First-principles data

SiO$_2$ on Si$_{0.75}$Ge$_{0.25}$(001) with the in-plane lattice parameter of the Si$_{0.75}$Ge$_{0.25}$ fixed to that of Si, Si dangling bond (backed by two Si and one Ge, a centre of the Pb family) near the interface, 0.9 Å into the Si0.75Ge0.25 from interface 1, total charge +1, reaction: Si-H → bare Si + H in a nearby bond by DFT-r2SCAN (remark: one path at one site in one model; the products have a lower arrangement; the same calculation in HSE06 missed its lab check) → energy of the final state relative to the neutral passivated site alone and a hole at the valence edge of Si0.75Ge0.25 2.13 eV